Calculations on LaN$_{6}$Sc$_{5}$ [P$\bar{3}$m1, trigonal] with HSE yield a volume of 12.3 Å³/atom.

With r²SCAN, we obtain for AsOSc$_{2}$ [R$\bar{3}$m, rhombohedral] a resistivity–mean free path product in the basal plane of 15.67 10⁻¹⁶ Ω m² and a bulk resistivity × MFP, c direction of 12.45 10⁻¹⁶ Ω m².

Calculations on rock salt titanium carbide [Fm$\bar{3}$m, cubic] with PBEsol+DMFT yield a long-time d-shell moment in the paramagnet (maximum over sites) of 0.000 μB, a max. instantaneous d moment of 1.484 μB and a ratio of the quasiparticle effective mass to the band mass of 1.037.

With r²SCAN+D3(BJ), we obtain for LiNaRaSe$_{4}$Sn [I$\bar{4}$, tetragonal] an effective mass of electrons of 0.59 m₀.

Calculations on Ta$_{2}$V$_{2}$W [R$\bar{3}$m, rhombohedral] (on the lattice of V2WMo2) with r²SCAN yield a mean density of states in a window of roughly ±0.2 eV centred on E$_{F}$ of 1.152 states/eV per atom, a Drude plasma energy ħω_p averaged over directions of 7.269 eV, an unscreened plasma energy in the basal plane of 7.252 eV, an intraband plasma frequency ω$_{p}$ (E ∥ c) of 7.301 eV, a directionally averaged resistivity–mean free path product of 5.002 10⁻¹⁶ Ω m² and a resistivity–mean free path product in the basal plane of 4.898 10⁻¹⁶ Ω m².

With r²SCAN, we obtain for ordered Cd$_{0.2}$Hg$_{0.4}$Zn$_{0.4}$Se [R3m, rhombohedral] (+3.6% biaxial strain in the (0001) plane) a volume of 27.7 Å³/atom.

Calculations on Hg$_{2}$MgTe$_{3}$ [Imm2, orthorhombic] (at 4 GPa) with HSE yield a softest optical mode frequency at q = 0 (negative if unstable) of 19.15 cm^-1.

With MACE-MPA-0 (machine-learned potential), we obtain for Cl$_{6}$LiNa$_{2}$Rh [R3, rhombohedral] a G$_{H}$ of 8.84 GPa, a VRH Young's modulus of 22.69 GPa, a C$_{11}$ of 36.02 GPa, a C$_{12}$ of 12.40 GPa, a C$_{13}$ of 8.04 GPa and a C$_{33}$ of 29.98 GPa.